Simulation summary

Q: What does HSE06 give for a (010) film of PtNi2 (about 11 Å thick, with Co for the outermost Ni)?
A: The magnetic moment is 0.9 μ_B/atom.

Q: What does HSE06 give for the (110) surface of NiNbO4 (I41md) (9.3 Å film)?
A: The magnetic moment is 0.2 μ_B/atom.

Task: estimate the mBEEF result for a film with its surfaces parallel to the (0001) planes of Nb$_{4}$W$_{3}$ (about 13 Å thick ({111} on the underlying cubic axes), with V for the outermost W) (remark: doubtful: the result may owe much to the strain of another method's geometry).
Answer: magnetic moment 0.3 μ_B/atom

Task: estimate the r²SCAN result for a film with its surfaces parallel to the (11$\bar{2}$0) planes of Co$_{3}$Cu (about 7 Å thick ({110} on the underlying cubic axes)).
Answer: magnetic moment 1.4 μ_B/atom

Task: estimate the HSE03 result for PrRuGe (P4/nmm, tetragonal).
Answer: magnetic moment 0.8 μ_B/atom

Q: What does HSE12s give for rutile VO$_{2}$?
A: The magnetic moment is 0.3 μ_B/atom.

Q: What does HSEsol give for a film with its surfaces parallel to the (10$\bar{1}$0) planes of Ti$_{2}$Rh$_{3}$Cu (about 7 Å thick ({211} on the underlying cubic axes), with Mn for the outermost Cu)?
A: The magnetic moment is 0.3 μ_B/atom.

Q: What does PBEsol give for a MnRhTe(110) slab (F$\bar{4}$3m, cubic) (8.6 Å film)?
A: The magnetic moment is 1.3 μ_B/atom.

Task: estimate the rVV10 result for VTe$_{5}$ (Cmcm, orthorhombic).
Answer: magnetic moment 0.2 μ_B/atom

Q: What does PBEsol give for the (100) surface of ZrMnGe2 (P4/nmm) (11.2 Å film)?
A: The magnetic moment is 0.5 μ_B/atom.

Task: estimate the r²SCAN result for CoAl$_{2}$TeO$_{8}$ (Cmmm, orthorhombic).
Answer: magnetic moment 0.1 μ_B/atom

Q: What does PBEsol give for rhombohedral LaMnO$_{3}$?
A: The magnetic moment is 0.7 μ_B/atom.

Task: estimate the HSE03 result for the (110) surface of Hf3MnIr2 (P4/mmm) (4.6 Å film).
Answer: magnetic moment 0.5 μ_B/atom

Task: estimate the PBEsol result for a Ti$_{2}$CrCo(110) slab (P4/mmm, tetragonal) (10.4 Å film).
Answer: magnetic moment 0.4 μ_B/atom

Task: estimate the mBEEF result for a RhNiCu$_{4}$(110) slab (P4/mmm, tetragonal) (3.6 Å film).
Answer: magnetic moment 0.3 μ_B/atom

Task: estimate the PBEsol result for a TaNbCrRu(110) slab (P4mm, tetragonal) (4.4 Å film).
Answer: magnetic moment 0.2 μ_B/atom

Q: What does HSE06 give for a CrGeO$_{4}$(110) slab (I4$_{1}$md, tetragonal) (4.4 Å film)?
A: The magnetic moment is 0.3 μ_B/atom.

Q: What does SOGGA give for V$_{6}$Fe$_{7}$ (R$\bar{3}$m, rhombohedral) (remark: doubtful)?
A: The magnetic moment is 0.5 μ_B/atom.

Task: estimate the PBEsol result for a Co$_{2}$PtNiCu$_{4}$(11$\bar{2}$0) slab (P3m1, trigonal) (6.4 Å film).
Answer: magnetic moment 0.5 μ_B/atom

Task: estimate the HISS result for a WRhNi$_{6}$(100) slab (I4/mmm, tetragonal) (7.3 Å film).
Answer: magnetic moment 0.5 μ_B/atom

Q: What does r2SCAN+D3(BJ) give for NpI$_{3}$ (Cmcm, orthorhombic)?
A: The magnetic moment is 1.0 μ_B/atom.

Task: estimate the PBEsol result for a MnFe$_{2}$Ni(11$\bar{2}$0) slab (R$\bar{3}$m, rhombohedral) (6.1 Å film) (remark: doubtful).
Answer: magnetic moment 1.4 μ_B/atom

Task: estimate the r²SCAN result for ZrNbNi$_{2}$Ge$_{4}$ (P4mm, tetragonal).
Answer: magnetic moment 0.2 μ_B/atom

Q: What does MS1 give for Fe$_{5}$S$_{4}$ (I4/m, tetragonal)?
A: The magnetic moment is 0.4 μ_B/atom.